DFT results

Within r²SCAN+rVV10, tetragonal (P42/nmc) Hf0.5Zr0.5O2:Ba with Ba at a cation-site fraction of 6.25% and compensating V_O at an O-site fraction of 3.12% (clamped to the polar phase's (111) plane at 0% biaxial strain, in its own lowest orientation, one quasi-random Hf15Zr15Ba2O62 cell) (remark: the tetragonal cell is distorted, and is tetragonal only on average) is found to have an effective coordination number of Ba of 7.3, a mean bond length of Ba of 2.608 Å, an effective coordination number of Hf of 6.6, a mean bond length of Hf of 2.133 Å, an effective coordination number of Zr of 6.7 and a mean bond length of Zr of 2.155 Å. HfO2:Ba,Mo (3.12 and 3.12 cat%, respectively) in the monoclinic P21/c phase (stress-free, one quasi-random Hf30BaMoO64 cell) was studied in r²SCAN+rVV10, where its effective coordination number of Ba equals 6.6, its mean bond length of Ba equals 2.470 Å, its effective coordination number of Hf equals 6.7, its mean bond length of Hf equals 2.127 Å, its effective coordination number of Mo equals 6.0 and its mean bond length of Mo equals 1.963 Å.